Computed values

1. tetragonal (P42/nmc) HfO2:Mg with Mg at a cation-site fraction of 6.25% and compensating V_O at an O-site fraction of 3.12%, epitaxial constraint: polar phase (001), biaxial strain -2%, orientation of lowest energy for this phase, 1 SQS, Hf30Mg2O62: r2SCAN+rVV10 (remark: the tetragonal cell is distorted, and is tetragonal only on average) density 10.248 g/cc, effective polar phonon frequency 251 cm⁻¹
2. gas-phase dissociative electron attachment e⁻ + MnEt(CO)5 → Mn(CO)5 + C2H5⁻: ωB97M-V//ωB97X-D3(BJ) (remark: not checked against measurements) 0 K thermochemical limit for the reaction 2.07 eV
3. amorphous TiSi2O6, one Xe atom, at one cell's bottleneck, in a ring of 4 Ti, 4 Si and 8 O atoms, centred 1.75 Å from the nearest atom of the undisturbed glass, closest contact Xe to O 2.91 Å: transition-state theory on r2SCAN+rVV10 (remark: not checked against measurements; a learned potential made the glass; bonds of the glass change; uncertain by an order of magnitude or more; a real film may be far more permeable) log10 P at 25 °C for that cell (dilute-gas permeability P in mol/(m·s·Pa)) -60.7, log10 P at 200 °C for that cell (dilute-gas permeability P in mol/(m·s·Pa)) -43.6, log10 P at 400 °C for that cell (dilute-gas permeability P in mol/(m·s·Pa)) -35.0, log10 P at 900 °C for that cell (dilute-gas permeability P in mol/(m·s·Pa)) -26.2
4. the gas-phase abstraction Sc(Me-amd)Cp2 + H → Sc(CH3NC(CH2)NCH3)Cp2 + H2, Me-amd: N,N'-dimethylacetamidinate: ωB97X-D3(BJ) ΔS‡ (298 K, 1 bar, doublet path, vs. separated reactants) -104.7 J/(mol K), ΔZPE‡ (doublet, relative to separated reactants) -5.5 kJ mol⁻¹
5. non-crystalline Ga-Zn oxide of metal composition Ga:Zn = 2:1, O atom (bonded to 2 Ga and 1 Zn; 3.00 Å from the defect) at an O vacancy (charge 0; the missing O was bonded to 2 Ga and 2 Zn; nearest metals Zn at 1.6 Å, Zn at 1.6 Å, Ga at 1.9 Å, Ga at 2.5 Å and Ga at 3.5 Å): HSE06 on r2SCAN geometries (remark: such values missed their lab check; a learned potential made the glass) ¹⁷O NMR quadrupolar coupling parameter C_Q 5.23 MHz
6. non-crystalline In-Ga oxide of metal composition In:Ga = 1:5, Ga atom (bonded to 5 O; 3.42 Å from the defect) at an O vacancy with two H 3.9 and 4.1 Å away (charge 0; as two H on metals; the missing O was bonded to 3 Ga; the metals nearest to the vacant site are Ga at 2.1 Å, Ga at 2.1 Å, Ga at 2.8 Å, Ga at 2.9 Å and Ga at 2.9 Å): LAK on r2SCAN geometries (remark: such values missed their lab check; a learned potential made the glass; includes a lasting rearrangement of the glass) NQCC C_Q for Ga-71 -13.4 MHz
7. one CH4 molecule on free-standing monolayer h-BN with a 13-atom hole (the three rings about one B) whose 9 rim atoms each carry one H, at the transition state for passing through: r2SCAN+rVV10 ω_harm of the guest (frozen membrane, 7th highest mode) 1316 cm⁻¹, ω_harm of the guest (frozen membrane, 8th highest mode) 1314 cm⁻¹, ω_harm of the guest (frozen membrane, 9th highest mode) 1309 cm⁻¹, ω_harm of the guest (frozen membrane, 10th highest mode) 195 cm⁻¹, ω_harm of the guest (frozen membrane, 11th highest mode) 138 cm⁻¹, imaginary frequency along the path in the rigid-sheet approximation 116 cm⁻¹
8. (V_O + F) complex near the SiO2/4H-SiC interface, polar faces, 3.1 Å from interface 1 on the amorphous SiO2 side, Si-face (0001) 4H-SiC/SiO2 interface: DFT-r2SCAN (remark: one site in one model; not checked against measurements) ΔE_pass (molecular F2 reference, E_F at 4H-SiC midgap, negative if exothermic) -4.55 eV, defect passivation reaction energy from HF evolving 1/2 H2, exothermic negative, E_F at midgap of 4H-SiC -1.73 eV
9. rupture of the Si–O bond of SiF3-OSiH3 (a molecular model of SiO2) on attack by acetic acid in water, 3 additional explicit waters, etchant concentration 1 mol/L, associative mechanism, alternative to the lowest-energy path located: ωB97M-V/C-PCM//B3LYP-D4 (remark: this method missed its lab check; a structure keeps a stray imaginary mode) maximum Gibbs energy rise from the reactants or any minimum to a later transition state at 25 °C 73.1 kJ mol⁻¹
10. c-indium sesquioxide, Mg at the In position (Mg_In), In(C2) site, q = -1: PBEsol (partly with r2SCAN force constants) + T-matrix (remark: not checked against measurements; the defect's scattering is probably a little low; a charged defect's resonance can depend on the cell's size) lowest frequency of resonant phonon scattering, identified from phase shifts, sharp or broad 4.6 THz
11. 4H-carborundum, S at the C position neighboring O at an interstitial site (S_C–O_i), 4H polytype, charge +1, spin 1/2, on the quasi-cubic site of C, about C1 symmetry, nucleus: Si with 4 C at 1.81 to 1.89 Å, 1.81 Å from the atom with the most spin: DD-PBE0 on HSE06 geometries (remark: this charge is never the stable one) site spin magnetisation (Voronoi-cell integration) 0.018 electrons
12. amorphous HfO2 with 6.7 OH per nm², band of the bend of OH bonded to Hf (mixed with the bend of OH bonded to two Hf; Hf-O stretch of OH bonded to two Hf; the lower in wavenumber of 2 such; one mode per cell), 1.2 nm² cell: r2SCAN+rVV10 (remark: one small patch, and a learned potential made the glass) share of the assigned vibration in the band 48 %
13. nitrogen-doped t-ZrO2 (P42/nmc), anion-site dopant fraction 3.12%, compensating oxygen-vacancy fraction 1.56% of O sites, in its most stable orientation for a coherent match to the (001) plane of the polar polymorph under 0% biaxial strain, Zr32O61N2 supercell: HSE06 on r2SCAN+rVV10 geometries (remark: not checked against measurements) shift of the highest occupied level from its position in the polar Pca2_1 film, using anion alignment 0.22 eV, CBO with respect to the polar Pca21 film, aligned at the anions 0.49 eV
14. Co [P63/mmc], under a constant hydrostatic tension of 2 GPa, in shear on (0001) along [1-100], other stresses relaxed, stress and strain counted from the hydrostatic state: DFT-PBEsol volumetric strain at a shear strain of 14% 0.9 %
15. reaction H2O* → OH* + H* on Ru(0001) precovered with 1.3 COD per nm², 1.59 nm² cell, cod: 1,5-cyclooctadiene: RPBE//rev-vdW-DF2 (remark: the clean surface's cell may differ in width) change in transition-state energy from the clean surface, with both energies relative to the gas -0.06 eV
16. wurtzite AlN [P63mc], Hf on Al's site next to Mg on Al's site, in its lowest form at each charge: HSEsol (remark: not checked against measurements) acceptor ionization energy (0/-) 5.37 eV, pressure coefficient of ε(0/-1) − E_V 12 meV/GPa, pressure coefficient of the (0/-1) transition level relative to the conduction band, as depth below the CBM 31 meV/GPa
17. Si segregated to the Σ3(110) twist grain boundary of bcc W, one solute per 0.85 nm² of boundary area: DFT-PBEsol (remark: the same calculation in r2SCAN missed its lab check) E_seg,min (from a bulk W substitutional site, negative if bound) -0.27 eV
18. hydroxylated α-Al2O3(1-102), with 4.1 terminal OH and 4.1 bridging OH per nm², recoil ejection of Al(OH) from the surface, one run with Al(OH) recoiling as a unit at an initial 20.88 eV along the outward normal, bound to the surface by 5 Al–O bonds, its Al starting 2.26 Å below the uppermost atom, 1.22 nm² supercell at 0 K: r2SCAN molecular dynamics local moment μ(Al(OH)) (within atomic spheres, t = 53.32 fs) 0.30 μ_B, local moment μ(Al(OH)) (within atomic spheres, t = 65.32 fs) 0.28 μ_B, local moment μ(Al(OH)) (within atomic spheres, t = 80.32 fs) 0.22 μ_B, local moment μ(Al(OH)) (within atomic spheres, t = 95.32 fs) 0.16 μ_B
19. cubic perovskite strontium titanium oxide, Li at the Sr position (Li_Sr): DFT-HSE06 off-centre displacement of the Li atom at charge +1 0.83 Å
20. beta-gallia, Re at the Ga position (Re_Ga), charge +1, spin 3/2, on the Ga site with 6 O at a mean 2.00 Å, about Cs symmetry, nucleus: O with 2 Ga at 1.85 Å and 1 Re at 2.00 Å, 2.0 Å from the atom with the most spin: DFT-HSE06 ¹⁷O HFC principal value A_ii (lowest in magnitude) 0.55 MHz, oxygen-17 hyperfine interaction tensor eigenvalue with the middle absolute value 4.88 MHz, ¹⁷O HFC principal value A_ii (greatest in magnitude) -6.44 MHz, core-polarisation term of the isotropic ¹⁷O HFCC 3.25 MHz
21. near-interfacial O vacancy in the am-Al2O3/ZnO(11-20) heterostructure, 5.3 Å into the amorphous Al2O3 from interface 1, total charge +2, reaction: H in the O vacancy + H on a nearby anion → the vacancy + H2: DFT-r2SCAN (remark: one path at one site in one model; not checked against measurements) activation energy for the reverse reaction, E_a,r 0.84 eV
22. gaseous AgCl(PMe3), name: chloro(trimethylphosphine)silver: CCSD(T)//ωB97X-D3(BJ) (remark: not checked against measurements) vertical IP 9.05 eV, adiabatic ionization potential 8.84 eV
23. cleavage of Si3H8* into SiH3SiH2SiH2* and H* on CsCl-structured RuSi(110) with Ru/Si termination and 12.3 preadsorbed O per nm², lateral cell area: 0.97 nm²: RPBE//rev-vdW-DF2 (remark: the surface itself rearranges; the layer rearranges into a lower form than its reference; an adsorbed state may be short-lived; it may split as it lands; the layer has a lower arrangement that the search missed; counts from the reactant's rearranged layer; the search may have missed a lower arrangement of the layer; may include a further rebuilding of the surface; the reactant is unbound in this method, so this means little) activation energy (E_a) relative to the adsorbed reactant state 0.95 eV
24. SnO2 (P42/mnm) with I on 3.12% of the O sites (1.7×10²¹ cm⁻³), periodic array of neutral dopants, at the undoped r2SCAN lattice, site symmetry m, no spin-orbit coupling: TASK on r2SCAN geometries (remark: the same calculation in HSE06 missed its lab check; the host is distorted throughout the cell; another form is close in energy, and other methods may prefer it) shift of the absorption onset to higher energy on filling the rigid bands of the undoped host with as many electrons 1.736 eV, electron effective mass from the plasma frequency (undoped host, rigid bands, same n) 0.458 m_0, rigid-band unscreened plasma energy of the pristine host at equal electron density 2.28 eV
25. reaction Mo(C6H6)* → Mo(cyclo[CCHCHCHCHCH])* + H* on Si-terminated Mo3Si(110) precovered with 17.7 Si per nm², lateral cell area: 1.35 nm²: harmonic transition-state theory on optB88-vdW//rev-vdW-DF2 (remark: the same calculation in rev-vdW-DF2 missed its lab check on clean surfaces' barriers; the barrier may be far too high, as the path may not begin at the reactant's lowest pose; the surface itself rearranges; the search may have missed a lower arrangement of the layer; the barrier may be too low, as DFT didn't follow the whole path) lg(k_fwd/s⁻¹) at 200 °C -2.1, lg(k_fwd/s⁻¹) at 300 °C 0.7, lg(k_fwd/s⁻¹) at 400 °C 2.7
26. MoOCl3* → MoOCl2* + Cl* on Mo(110) precovered with 14.3 Zn/nm², lateral cell area: 1.12 nm²: harmonic transition-state theory on r2SCAN+rVV10//rev-vdW-DF2 (remark: the same calculation in rev-vdW-DF2 missed its lab check on clean surfaces' barriers; may be too fast, as any rise to the separated fragments isn't counted) lg(k_fwd/s⁻¹) at 200 °C 8.4, lg(k_fwd/s⁻¹) at 300 °C 9.2, lg(k_fwd/s⁻¹) at 400 °C 9.8, log10 of the probability of reaction per surface impingement from the gas at 300 °C 0.0
27. β-Si3N4(0001) with NH2 at 6.0 × 10¹⁴ cm⁻² and NH at 6.0 × 10¹⁴ cm⁻², reaction Si-N-H* + AlCl3 → Si-N-AlCl2* + HCl (next cycle's ligand exchange; following N-H* + SiCl4 → N-SiCl3* + HCl and then N-SiCl3* + NH3 → N-SiCl2(NH2)* + HCl and then N-SiCl2(NH2)* + NH3 → N-SiCl(NH2)2* + HCl and then N-SiCl(NH2)2* + NH3 → N-Si(NH2)3* + HCl; the grafted Si is bonded to one NH of the surface), lateral cell size 1.50 nm²: r2SCAN+rVV10 d_Al–N (newly formed bond, final state) 1.80 Å
28. sinoite (disilicon dinitride oxide), Al at the Si position neighboring Al at the Si position (Al_Si–Al_Si), charge 0, C1 symmetry, local vibrational mode: the highest of 2, mainly a stretch of N-Al, in a phonon gap: PBEsol at r2SCAN's lattice (remark: its lab check passed, but had no case like this) wave number within the harmonic approximation 829 cm⁻¹
29. bare cubic TaN(100), distorted, surface Ta atom (bonded to 5 N, and to I of the adsorbate; 0.6 Å below the adsorbate-free surface's top heavy atom; one of 2 alike) beside reacted HI (split into I (on Ta) and H (on Ta)), coverage 0.65 per nm²: PBEsol ΔSCF on r2SCAN+rVV10 geometries (remark: its lab check passed, but had no case like this; the thin slab distorts; the surface is metastable, as it has a lower form; the slab is probably too thin, so it may be 0.4 eV off; other products may be lower) Ta 4f7/2 chemical shift referenced to the substrate's own Ta 4f7/2 line -0.24 eV
30. cubic zinc telluride [F-43m], Te vacancy neighboring a Te vacancy (V_Te–V_Te), ground-state configuration in each charge state: DFT-HSE06 (remark: not checked against measurements) ΔV_rel (q = +2, E_F = E_V) 23.3 Å³, relaxation volume at charge +2, Fermi level at the bottom of the conduction band 58.3 Å³, min. slope of formation energy vs. (001) biaxial tensile strain across orientational variants of the defect, q = +2, E_F = VBM -64 meV/%, maximum dE_f/dε over defect orientations for biaxial tensile strain in the (001) plane, q = +2, E_F at the VBM -63 meV/%, dE_f/dε for uniaxial stress ∥ [110] (ε > 0 in tension, q = +2, E_F = E_VBM, min. over orientations) -52 meV/%, strain coefficient of the formation energy (tension positive) for uniaxial loading along [110] with free lateral relaxation, most positive over orientations, charge +2, Fermi level at E_V -10 meV/%
31. a-InGaZnO (In:Ga:Zn = 1:1:2), O atom (bonded to 1 In and 2 Zn; 3.39 Å from the defect) at an O vacancy (charge 0; the missing O was bonded to 1 In and 2 Zn; nearest metals Zn at 1.6 Å, Zn at 1.6 Å, In at 2.1 Å, Zn at 2.8 Å and In at 3.0 Å): DFT-r2SCAN (remark: not checked against measurements; a learned potential made the glass; with the core hole its sign may differ) ΔE_B(O 1s, initial state) with respect to the pristine-film O average -0.47 eV, O 1s binding energy shift in the initial-state approximation, relative to the same atom without the defect 0.02 eV
32. non-crystalline In-Ga oxide of metal composition In:Ga = 3:1, In atom (bonded to 5 O and 1 H; to 6 O without the defect; 2.06 Å from the defect) at interstitial H (charge -1; as H on metal; nearest metals In at 1.8 Å, In at 2.1 Å, In at 2.8 Å, In at 2.9 Å and In at 3.5 Å): HSE06 on r2SCAN geometries (remark: such values missed their lab check, which had only other elements; a learned potential made the glass; usually not the lowest form at this charge) ¹¹⁵In quadrupolar coupling constant C_Q 169 MHz